DFT results

At the r²SCAN level, V4C3 (space group Pm-3m) shows a modulus of rigidity of 145 GPa and a Young's modulus E of 367 GPa.

At the r²SCAN level, Zr4Ag3 (space group I4/mmm) shows a modulus of rigidity of 43 GPa and a Young's modulus E of 113 GPa.

At the GGA-PBE level, CsAl(OH)4 (space group P4/n) shows a calculated density of 2.77 g/cm3, a decomposition energy ΔEd (compound minus competing phases) of -3 meV/atom and a crystal binding energy relative to isolated atoms of 4.22 eV atom⁻¹.

At the r²SCAN level, LiCeOs2B8 (space group Amm2) shows a magnetic moment per atom of 0.0 μ_B/atom.

At the r²SCAN level, LiCuAuSi (space group F-43m) shows a volume per atom of 13 Å³ per atom.

According to r²SCAN, Mn2Co4AlSi (space group P4/mmm) has a maximum magnetic moment on an individual atom of 3.08 Bohr magnetons, a Js of 1.18 T, a spin polarization ratio at the Fermi energy (absolute value) of 92 % and an E(lowest non-FM order) − E(FM) of 75 meV per magnetic atom.

According to r2SCAN+rVV10, Mn2O3(OH) (space group P21/m) has a magnetic moment per atom of 0.1 μ_B/atom.

At the r2SCAN+rVV10 level, AuS2Br (space group C2/m) shows a magnetic moment per atom of 0.0 μ_B/atom.

According to r²SCAN, PrPd2Bi2 (space group P4/nmm) has a calculated density of 10.38 g/cm3, a decomposition energy ΔEd (compound minus competing phases) of 117 meV/atom and a DOS at the Fermi level of 0.42 per eV per atom.

At the a fit to the RPA's screening (on r2SCAN's bands) level, LiAgIn2Se4 (space group I-4) shows an inverse range of the dielectric screening of 1.16 Å⁻¹.

Experimentally, PtO2 (hexagonal, P63/mmc) has a density of 10.2 g/cm³. At the GGA-PBE level, PtO2 (space group P-3m1) (no spin) shows a calculated density of 8.53 g/cm3 and a crystal binding energy relative to isolated atoms of 4.41 eV atom⁻¹.

In experiments on ZnGa2Se4 (I-4), the density is 5.21 g/cm³ (defect chalcopyrite, structure assignment uncertain). According to GGA-PBE, defect chalcopyrite ZnGa2Se4 (space group I-4) has a calculated density of 4.93 g/cm3, a decomposition energy ΔEd (compound minus competing phases) of -24 meV/atom and a crystal binding energy relative to isolated atoms of 3.05 eV atom⁻¹.